DFT results

At the DFT (PBEsol) level, KVCl6 (space group F-43m) shows a polycrystalline shear modulus in the Voigt-Reuss-Hill approximation of 3.05 GPa, a VRH-averaged elastic modulus E of 8.27 GPa, a second-order elastic constant C11 of 11.70 GPa, a second-order elastic constant C12 of 8.41 GPa and a second-order elastic constant C44 of 4.61 GPa.
According to MACE-MPA-0+D3(BJ) (machine-learned potential), In2Ge2O7 (indium digermanate) (space group C2/m) (at a pressure of 9 GPa) has a polycrystalline shear modulus in the Voigt-Reuss-Hill approximation of 49.72 GPa, a VRH-averaged elastic modulus E of 135.3 GPa, a ν_H of 0.360, an aggregate compressional wave velocity V_P of 6.207 km/s, a polycrystalline transverse sound velocity of 2.900 km/s and a θ_D from the mean sound velocity of 419.6 K.
At the PET-OMAD-S (machine-learned potential) level, ordered Ti0.25Zr0.75S1.5Se0.5 (space group R-3m) shows a polycrystalline shear modulus in the Voigt-Reuss-Hill approximation of 26.93 GPa, a VRH-averaged elastic modulus E of 66.49 GPa, a second-order elastic constant C11 of 74.89 GPa, a second-order elastic constant C12 of 20.32 GPa, a second-order elastic constant C13 of 23.17 GPa and a second-order elastic constant C33 of 95.69 GPa.
According to optB88-vdW, CdCl2 (cadmium dichloride) (space group R-3m) has a polycrystalline shear modulus in the Voigt-Reuss-Hill approximation of 10.71 GPa, a VRH-averaged elastic modulus E of 27.91 GPa, a second-order elastic constant C11 of 54.05 GPa, a second-order elastic constant C12 of 21.47 GPa and a second-order elastic constant C13 of 13.14 GPa.
At the PET-MAD-S 1.6 (machine-learned potential) level, ScTi5N6 (space group C2/m) shows a polycrystalline shear modulus in the Voigt-Reuss-Hill approximation of 157.8 GPa, a VRH-averaged elastic modulus E of 388.3 GPa, a ν_H of 0.230, an aggregate compressional wave velocity V_P of 9.312 km/s, a polycrystalline transverse sound velocity of 5.513 km/s and a θ_D from the mean sound velocity of 849.1 K.
At the PET-MAD-S 1.6 (machine-learned potential) level, PbIrBa (space group P4/nmm) shows a polycrystalline shear modulus in the Voigt-Reuss-Hill approximation of 13.08 GPa, a VRH-averaged elastic modulus E of 34.33 GPa, a second-order elastic constant C11 of 71.63 GPa, a second-order elastic constant C12 of 10.62 GPa, a second-order elastic constant C13 of 20.45 GPa and a second-order elastic constant C33 of 37.16 GPa.
According to PET-MAD-S 1.6 (machine-learned potential), Sc2RuPt (space group Fm-3m) has a polycrystalline shear modulus in the Voigt-Reuss-Hill approximation of 55.51 GPa, a VRH-averaged elastic modulus E of 147.1 GPa, a second-order elastic constant C11 of 198.3 GPa, a second-order elastic constant C12 of 111.3 GPa, a second-order elastic constant C44 of 65.34 GPa and a ν_H of 0.325.
According to SevenNet-l3i5 (machine-learned potential), HgCu2SiTe4 (space group Pmn21) has a polycrystalline shear modulus in the Voigt-Reuss-Hill approximation of 16.96 GPa, a VRH-averaged elastic modulus E of 45.12 GPa, a ν_H of 0.330, an aggregate compressional wave velocity V_P of 3.275 km/s, a polycrystalline transverse sound velocity of 1.649 km/s and a θ_D from the mean sound velocity of 179.6 K.
According to EAM (force field), Al3PtTiTa (space group P-3m1) (62% unlike-species pairs, P-3m1 ordering) (remark: doubtful: it relaxed to a cell whose proportions differ from the given one's by over 8%) has a polycrystalline shear modulus in the Voigt-Reuss-Hill approximation of 24.12 GPa, a VRH-averaged elastic modulus E of 67.65 GPa, a maximum zone-centre vibrational frequency of the computational cell of 427.6 cm-1, an energy relative to the P63mc ordering of -11.99 meV atom⁻¹, a ν_H of 0.402 and an aggregate compressional wave velocity V_P of 4.201 km/s.
At the EAM (force field) level, Pd4Au (space group Immm) shows a polycrystalline shear modulus in the Voigt-Reuss-Hill approximation of 41.96 GPa, a VRH-averaged elastic modulus E of 117.0 GPa, a relative energy vs. the I4/mmm polymorph of -3.70 meV atom⁻¹, a ν_H of 0.394, an aggregate compressional wave velocity V_P of 4.192 km/s and a polycrystalline transverse sound velocity of 1.754 km/s.
At the PET-OMat-S (machine-learned potential) level, In2Cr2C (space group P63/mmc) shows a polycrystalline shear modulus in the Voigt-Reuss-Hill approximation of 47.66 GPa, a VRH-averaged elastic modulus E of 122.6 GPa, a second-order elastic constant C11 of 170.4 GPa, a second-order elastic constant C12 of 66.27 GPa, a second-order elastic constant C13 of 47.48 GPa and a second-order elastic constant C33 of 199.0 GPa.
According to PET-OMat-S (machine-learned potential), Al2RuNiLa (space group P4/nmm) has a polycrystalline shear modulus in the Voigt-Reuss-Hill approximation of 25.14 GPa, a VRH-averaged elastic modulus E of 69.14 GPa, a second-order elastic constant C11 of 131.5 GPa, a second-order elastic constant C12 of 65.32 GPa, a second-order elastic constant C13 of 78.94 GPa and a second-order elastic constant C33 of 122.0 GPa.
At the EAM (force field) level, Ag4Au5Pd (space group Cmmm) shows a polycrystalline shear modulus in the Voigt-Reuss-Hill approximation of 34.08 GPa, a VRH-averaged elastic modulus E of 94.65 GPa, a ν_H of 0.389, an aggregate compressional wave velocity V_P of 3.506 km/s, a polycrystalline transverse sound velocity of 1.496 km/s and a θ_D from the mean sound velocity of 197.3 K.
According to PET-OMat-S (machine-learned potential), ordered RuNiCuAl0.5Ga0.5 (space group P4mm) has a polycrystalline shear modulus in the Voigt-Reuss-Hill approximation of 58.25 GPa, a VRH-averaged elastic modulus E of 157.6 GPa, a second-order elastic constant C11 of 201.5 GPa, a second-order elastic constant C12 of 177.8 GPa, a second-order elastic constant C13 of 154.1 GPa and a second-order elastic constant C33 of 233.1 GPa.
At the MACE-MPA-0 (machine-learned potential) level, ZnCd2Se2Te (space group P3m1) shows a polycrystalline shear modulus in the Voigt-Reuss-Hill approximation of 16.17 GPa, a VRH-averaged elastic modulus E of 43.01 GPa, a second-order elastic constant C11 of 68.09 GPa, a second-order elastic constant C12 of 30.94 GPa, a second-order elastic constant C13 of 26.49 GPa and a second-order elastic constant C33 of 75.96 GPa.
At the DFT (PBEsol) level, BiSnRb (space group P63mc) shows a polycrystalline shear modulus in the Voigt-Reuss-Hill approximation of 11.64 GPa, a VRH-averaged elastic modulus E of 29.52 GPa, a second-order elastic constant C11 of 39.11 GPa, a second-order elastic constant C12 of 16.98 GPa, a second-order elastic constant C13 of 12.77 GPa and a second-order elastic constant C33 of 29.84 GPa.